DFT results

Calculations on As3 Sc2 Ti1 (I4/mmm) with r²SCAN yield a density of states within about 0.2 eV of the Fermi energy of 0.418 states/eV per atom.
Calculations on a (11-20)-oriented surface of Ba1 H4 Ti1 (R-3m) (3.4 Å thick film) with r²SCAN yield a density of states within about 0.2 eV of the Fermi energy of 0.633 states/eV per atom.
Calculations on a (111)-oriented surface of C1 Hf2 Rh6 (Fm-3m) (9.2 Å thick film) with GGA-PBEsol yield a density of states within about 0.2 eV of the Fermi energy of 0.997 states/eV per atom.
Calculations on a (10-10)-oriented surface of Ge2 Ni3 Si1 Ti3 (P-62m) (16.0 Å thick film) with DFT-LDA yield a density of states within about 0.2 eV of the Fermi energy of 0.838 states/eV per atom.
With HSE, we obtain for a (110)-oriented surface of Ge1 Ni5 (Cmme) (4.0 Å thick film) a density of states within about 0.2 eV of the Fermi energy of 0.243 states/eV per atom, a spin polarisation of the electronic states near the Fermi level of 23.81 % and a largest atomic spin magnetic moment of 0.960 μ_B.
Calculations on the (0001) surface of Mg2YAs2 (P-3m1) (13.7 Å film) with BEEF-vdW yield a density of states within about 0.2 eV of the Fermi energy of 0.482 states/eV per atom.
Calculations on a (100) film of SrScP (about 10 Å thick (on the ordered crystal's own axes), with Zr for the outermost Sc) with optB88-vdW yield a density of states within about 0.2 eV of the Fermi energy of 1.041 states/eV per atom.
With r²SCAN, we obtain for a (100)-oriented surface of Al1 Ge2 La1 Ti1 (I-4m2) (6.1 Å thick film) a density of states within about 0.2 eV of the Fermi energy of 0.708 states/eV per atom.
Calculations on Ga1 In1 Sc1 Zr1 (P4mm) with HSE yield a density of states within about 0.2 eV of the Fermi energy of 0.528 states/eV per atom.
Calculations on a (0001)-oriented surface of Nb4 W3 (R-3m) (6.5 Å thick film) with WC yield a density of states within about 0.2 eV of the Fermi energy of 1.524 states/eV per atom.
Calculations on YZrBi (I4/mmm) with optB86b-vdW yield a density of states within about 0.2 eV of the Fermi energy of 1.004 states/eV per atom.
With r²SCAN, we obtain for a (100)-oriented surface of Cu3 Ni2 Y2 (C2/m) (8.8 Å thick film) a density of states within about 0.2 eV of the Fermi energy of 0.551 states/eV per atom.